Calculated properties

rev-vdW-DF2 predicts that a nanosheet of monoclinic ordered MoSe1.5Te0.5 in No. 10 (thickness of 2 layers) has a VBM depth below vacuum of 4.80 eV.
DFT (LDA) predicts that a (10-10) slab of trigonal Cu4Zn3Al2 intermetallic in No. 164 (slab thickness = 7.2 Å) (remark: doubtful: the cells may differ in a second way, such as a distortion that only some of them made, so their differences needn't come from the stated change) has a density of states N(E) averaged over approximately E_F ± 0.2 eV of 0.276 states/eV per atom.
DFT (r2SCAN) gives a neutral Cr vacancy in Nb2Cr3Si in R-3m (24-atom cell) an average outward movement of the atoms coordinating the defect site of -0.064 angstrom and a maximum host-atom displacement of 0.075 angstrom.
DFT (r2SCAN) gives tetragonal Sr3Au2Sn intermetallic in No. 123 (remark: without LO-TO splitting) a top zone-centre optical mode of 136 1/cm.
PET-OMAD-S (machine-learned potential) gives a (100) slab of monoclinic hafnium telluride Hf2Te in No. 12 (slab thickness = 15.1 Å) a γ_surf of 0.84 J m-2.
r2SCAN+SOC gives a (010) slab of orthorhombic barium germanide Ba3Ge4 in No. 71 (slab thickness = 12.4 Å) a density of states N(E) averaged over approximately E_F ± 0.2 eV of 0.446 states/eV per atom.
DFT (LDA) gives Zn substituting for Al in Ba2AlSbO6 in Fm-3m (1 in 4) (remark: doubtful: it includes the strain energy of another functional's geometry) a ΔE_sub of 5.46 eV.
r2SCAN+rVV10 predicts that a neutral O interstitial in trigonal niobium tungsten iridium oxide NbWIrO9 in No. 143 (simulation box of 36 atoms) has a density of states N(E) averaged over approximately E_F ± 0.4 eV of 0.303 states/eV per atom.